First-principles data

K1 Lu1 O2 [R-3m]
functional: hybrid DFT (HSE06)
atomic volume: 18.0 Å3/atom